{"formula": "isolated Si⁰–Os⁰ atom pair", "case": "lowest electronic state identified", "xc": "scalar-relativistic r2SCAN", "highest occupied orbital energy (1.2 Å apart) [eV]": -4.54, "highest occupied orbital energy (1.3 Å apart) [eV]": -3.87, "highest occupied orbital energy (1.4 Å apart) [eV]": -4.78, "highest occupied orbital energy (1.5 Å apart) [eV]": -4.54, "highest occupied orbital energy (1.6 Å apart) [eV]": -4.41, "highest occupied orbital energy (1.8 Å apart) [eV]": -4.73}
{"formula": "gaseous ZrCl4(PMe3)⁻", "case": "doublet, anion of: tetrachloro(trimethylphosphine)zirconium", "xc": "ωB97X-D3(BJ)", "largest Cl-Zr-P angle [degrees]": 172}
{"formula": "amorphous InGaZnO4", "case": "13 O atoms (those within 4 Å of the defect) at an O vacancy (charge 0; the missing O was bonded to 1 In and 3 Ga; nearest metals Ga at 1.8 Å, Ga at 2.3 Å, Ga at 2.3 Å, In at 2.4 Å and Ga at 3.6 Å)", "xc": "DFT-r2SCAN", "remark": "not checked against measurements; a learned potential made the glass; it may ionize in a larger cell", "mean initial-state O 1s binding-energy shift (relative to the same atoms without the defect) [eV]": 0.08}
{"formula": "dissociation of adsorbed RhCl3 into adsorbed RhCl2 and Cl on the Al/Rh-terminated RhAl(110) surface", "xc": "harmonic transition-state theory on r2SCAN+rVV10//rev-vdW-DF2", "remark": "the same calculation in rev-vdW-DF2 missed its lab check on barriers; it probably has a faster way to split", "log10 of the forward rate constant in s⁻¹ (200 °C)": 10.1, "log10 of the forward rate constant in s⁻¹ (300 °C)": 10.5, "log10 of the forward rate constant in s⁻¹ (400 °C)": 10.8, "log10 of the backward rate constant in s⁻¹ (300 °C, per site at unit coverages)": 2.9, "log10 of the reaction probability per collision from the gas (300 °C)": 0.0}
{"formula": "(101) surface of α-cristobalite SiO2 with a single-silanol density of 4.9 nm⁻²", "case": "C atom (in C12H34N4Zr; bonded to 2 H, N and C; one of 4 alike) of reacted Zr(NEtMe)4 (turned into C12H34N4Zr (with H2 from the slab, on O)), coverage 0.61 × 10¹⁴ cm⁻²", "xc": "HSE06 ΔSCF on r2SCAN+rVV10 geometries", "remark": "not checked against measurements; other products may be lower", "core-level C 1s binding-energy shift (relative to C bonded to 2 H, N and C in gaseous Zr(NEtMe)4) [eV]": 1.00}
{"formula": "an extra K atom in amorphous Al2SiO5", "case": "charge +1, mean over cells", "xc": "HSE06 on r2SCAN geometries", "remark": "not checked against measurements; a learned potential made the glass; a lower path may be missing", "barrier to migrate 10 Å from its lowest site [eV]": 2.68}
{"formula": "isolated Zr⁰–Ta⁰ atom pair", "case": "lowest-energy state found, classical scattering from the repulsive branch, Zr incident on Ta at rest, as a function of laboratory energy", "xc": "scalar-relativistic r2SCAN", "remark": "not checked against measurements", "nuclear stopping cross section (at 150 eV) [eV Å²]": 321, "nuclear stopping cross section (at 451 eV) [eV Å²]": 643, "nuclear stopping cross section (at 1504 eV) [eV Å²]": 1250, "nuclear stopping cross section (at 4512 eV) [eV Å²]": 2080}
{"formula": "Ba-substituted m-phase ZrO2 (P21/c) with a Ba cation fraction of 9.38% and a compensating O-vacancy fraction of 4.69%", "case": "stress-free, Zr29Ba3O61 SQS supercell, one configuration", "xc": "r2SCAN+rVV10", "remark": "not checked against measurements", "shortest edge of the pseudocubic cell [Å]": 5.152, "middle edge of the pseudocubic cell [Å]": 5.301, "longest edge of the pseudocubic cell [Å]": 5.339}
{"formula": "amorphous InGaO_x (In/Ga = 2/1)", "case": "In atom (neighbours O at 2.07, 2.10, 2.12, 2.26 and 2.36 Å; H at 1.87 Å; nearest metal Ga at 3.04 Å; 1.87 Å from the defect) at interstitial H (charge -1; as H on metal; nearest metals In at 1.9 Å, In at 2.0 Å, In at 2.4 Å, Ga at 2.7 Å and Ga at 3.2 Å)", "xc": "DFT-r2SCAN", "remark": "such values missed their lab check, which had only other elements; a learned potential made the glass; usually not the lowest form at this charge", "quadrupole coupling C_Q of ¹¹⁵In [MHz]": 119, "field-gradient asymmetry η": 0.62}
{"formula": "gaseous TaCl3(NMe2)", "case": "name: trichloro(dimethylamido)tantalum", "xc": "ωB97M-V//ωB97X-D3(BJ)", "remark": "a ground state's spin is unsure; spin-contaminated", "change in the anion's energy on relaxing from the neutral's geometry [eV]": -0.45}
{"formula": "elementary step Al(CH3CH(CH3)O)I2* → CH3CH(CH3)O* + AlI2* on Al3Ti(110) with Al termination", "xc": "r2SCAN+rVV10//rev-vdW-DF2", "remark": "the same calculation in rev-vdW-DF2 missed its lab check", "activation barrier from the adsorbed reactant [eV]": 0.90, "energy of the transition state relative to the gas-phase reactant [eV]": -2.16}
{"formula": "SiHF2* dissociation to SiF2* and H* on C54-phase TiSi2(131) with mixed Si/Ti termination (indexed with a < b < c)", "xc": "RPBE//rev-vdW-DF2", "remark": "not checked against measurements", "reaction energy (each species adsorbed separately) [eV]": 0.17}
{"formula": "amorphous In-Ga-Zn oxide (In:Ga:Zn = 2:1:1)", "case": "O atom (bonded to 1 In and 3 Zn; to 1 In and 4 Zn without the defect; 3.73 Å from the defect) at an O vacancy holding one H (charge +1; as H on metal; the missing O was bonded to 2 In and 1 Ga; nearest metals In at 2.1 Å, In at 2.4 Å, Zn at 2.6 Å, Ga at 2.7 Å and Zn at 3.1 Å)", "xc": "HSE06 on r2SCAN geometries", "remark": "such values missed their lab check; a learned potential made the glass", "quadrupole coupling C_Q of ¹⁷O [MHz]": 1.88}
{"formula": "Os", "sg": "P63/mmc, No. 194", "case": "free-standing (10-10) nanofilm (thickness 0.71 nm), 6-atomic-layer slab, Os-terminated on both sides with an unrelaxed first interlayer spacing of 0.79 Å", "xc": "DFT-r2SCAN", "remark": "magnetic here, unlike the bulk, perhaps spuriously; functionals differ widely on its moments", "largest atomic magnetic moment [μB]": 0.28, "lowest atomic magnetic moment (negative if opposed to the largest) [μB]": -0.01, "net sum of the atomic magnetic moments (per 6-atom cell) [μB]": 0.60}
{"formula": "combined attack of H3PO4(aq) and H3O⁺(aq) that cleaves the Si–N bond in silicon nitride modeled as the cluster Si(NHSiH3)2F-NHSiH3", "case": "extra explicit H2O: 3, etchant: 1 mol/L, preassociated, mechanism: associative", "xc": "B3LYP-D4/C-PCM", "remark": "this method missed its lab check; ωB97M-V's Si-N barriers are far below those from measured etch rates", "Gibbs energy rise at 25 °C (between the two points that set ωB97M-V's barrier) [kJ/mol]": 24.2}
{"formula": "the gas-phase dissociative ionization e⁻ + BMe2 → BMe⁺ + CH3 + 2 e⁻", "xc": "ωB97M-V//ωB97X-D3(BJ)", "remark": "not checked against measurements", "thermochemical threshold energy at 0 K [eV]": 11.91}
{"formula": "amorphous In-Zn oxide (In:Zn = 1:1)", "case": "O atom (bonded to 1 In and 2 Zn at 1.94 to 2.08 Å), defect-free, quenched sample 2", "xc": "DFT-r2SCAN", "remark": "such values missed their lab check; a learned potential made the glass", "quadrupole coupling C_Q of ¹⁷O [MHz]": 3.30, "field-gradient asymmetry η": 0.12}
{"formula": "amorphous HfO2 with 6.7 OH/nm²", "case": "reaction O-H* + MoO2Cl2 → O-MoO2Cl* + HCl at a full inhibitor layer of 3-hexyne (bound by hexyne + H* → C6H11*; 2.5 per nm²), lateral cell area: 1.19 nm²", "xc": "r2SCAN+rVV10", "remark": "an unconfirmed saddle; one patch of a glass that a learned potential made", "reacting H-Cl distance at the transition state [Å]": 1.48, "reacting Mo-O distance at the transition state [Å]": 1.84, "reacting O-H distance at the transition state [Å]": 1.30, "reacting Mo-Cl distance at the transition state [Å]": 2.95}
{"formula": "Si", "sg": "Fd-3m, No. 227", "case": "Si-site In impurity at the 90-degree Shockley partial dislocation, Burgers vector 1/6⟨112⟩, line along ⟨110⟩, glide plane (111), core structure: glide set, with the single-period reconstruction, one defect per 15.4 Å of line", "xc": "HSE06 on r2SCAN geometries", "remark": "not checked against measurements", "most stable charge state (at the core, Fermi level at mid-gap) [e]": -1, "most stable charge state (in the bulk, Fermi level at mid-gap) [e]": -1, "transition level above the bulk valence band (+1/-1, at the core) [eV]": 0.17, "transition level above the bulk valence band (0/-1, in the bulk) [eV]": 0.13}
{"formula": "Pt", "sg": "Fm-3m, No. 225", "case": "suspended 1.01 nm diameter [100]-oriented nanowire, 21-atom repeat unit, axial transport at 300 K", "xc": "PBEsol + non-self-consistent spin-orbit coupling", "remark": "not checked against measurements", "ballistic conductance (Fermi level shifted by -0.2 eV) [G₀]": 7.35, "ballistic conductance (Fermi level shifted by -0.1 eV) [G₀]": 8.06, "ballistic conductance (Fermi level shifted by +0.1 eV) [G₀]": 9.04, "ballistic conductance (Fermi level shifted by +0.2 eV) [G₀]": 7.81}
{"formula": "S impurity at the (11-21) symmetric tilt boundary with [1-100] tilt axis in hexagonal close-packed Ru", "case": "solute concentration at the boundary of 1 atom/0.84 nm²", "xc": "DFT-r2SCAN", "remark": "not checked against measurements; the host has moments that may be an artifact", "free-surface segregation energy from a substitutional site in bulk Ru (negative if bound) (solute at its most stable site on either fracture surface) [eV]": -4.99}
{"formula": "gas-phase DEA reaction ZrCl4(OH2) + e⁻ → ZrCl3(OH2) + Cl⁻", "xc": "ωB97M-V//ωB97X-D3(BJ)", "remark": "not checked against measurements", "thermochemical threshold energy at 0 K [eV]": 1.13}
{"formula": "AlHBr2(ads) → AlHBr(ads) + Br(ads) on the W(110) surface", "xc": "RPBE//rev-vdW-DF2", "remark": "this method puts whole depositions too far uphill", "reaction energy (each species adsorbed separately) [eV]": -0.73}
{"formula": "Ta(CH3CH(CH2)CH3)Cl4 adsorbed on Al-terminated Al3Ta(110)", "xc": "optB88-vdW//rev-vdW-DF2", "remark": "the same calculation in rev-vdW-DF2 missed its lab check", "formation energy (against Ta(s), CH4(g), HCl(g) and H2(g)) [eV]": -2.90}
{"formula": "dissociation of gas-phase SiFBr⁺ into SiBr⁺ and F", "xc": "ωB97M-V//ωB97X-D3(BJ)", "remark": "not checked against measurements", "dissociation energy at 0 K [eV]": 3.56}
{"formula": "non-crystalline SiOCN with 11 atom % H (represented by Si40O40N18C10H14)", "case": "one He atom, deepest energy well in a single cell, centered 3.01 Å from the closest atom of the undisturbed matrix, with a closest contact of 3.01 Å between He and H", "xc": "PBE0-D3(BJ) on r2SCAN+rVV10 geometries", "remark": "not checked against measurements; the glass is a bond-switching model", "solution energy (from the free gas, negative if bound) [eV]": -0.05}
{"formula": "CH2C(C)CH adsorbed on Mo(111)", "xc": "optB88-vdW//rev-vdW-DF2", "remark": "the same calculation in rev-vdW-DF2 missed its lab check", "formation energy (against CH4(g) and H2(g)) [eV]": 3.18}
{"formula": "4H-SiC", "case": "Cr_Si, 4H polytype, charge 0, spin 1, on the quasi-cubic site of Si, about C3v symmetry, nucleus: C with 3 Si at 1.87 to 1.88 Å and 1 Cr at 1.94 Å, 1.94 Å from the atom with the most spin, mean of 3 alike", "xc": "r2SCAN on HSE06 geometries", "net spin on the atom (in its Voronoi cell) [electrons]": -0.046}
{"formula": "GaAs", "case": "Li_i, defect charge of +1", "xc": "PBEsol (partly with r2SCAN force constants) + T-matrix", "remark": "not checked against measurements; the defect's scattering is probably a little low; a weak resonance can come from the cell's size", "resonant phonon-scattering frequency [THz]": 3.2}
{"formula": "O_Si in δ-Ni2Si(100) (Ni termination, depth 0.6 Å)", "case": "axis convention b < a < c", "xc": "rev-vdW-DF2", "remark": "this method missed its lab check on pure metals; the clean slab may be magnetic", "substitution energy (O taken from gaseous H2O minus H2, Si returned to solid Si) [eV]": 2.11}
{"formula": "the gas-phase dissociation InMe2⁺ → InMe + CH3⁺", "xc": "ωB97M-V//ωB97X-D3(BJ)", "remark": "not checked against measurements", "dissociation energy at 0 K [eV]": 5.04}
{"formula": "an extra F atom in amorphous Ti37Al27C36", "case": "in one cell, at the highest saddle of the easiest endless path, with nearby atoms Al 1.78, Ti 2.06, Al 2.21 Å away, without zero-point energy", "xc": "RPBE on rescaled r2SCAN geometries", "remark": "not checked against measurements; the glass itself settled at a site, which makes this unsure; a site's energy may be too low, if the glass itself settled; a most stable site has a host atom moved to another place, and a lower one may have been missed; for H in metallic glasses such barriers are mostly above the measured ones; a learned potential made the glass", "activation energy of diffusion [eV]": 0.91}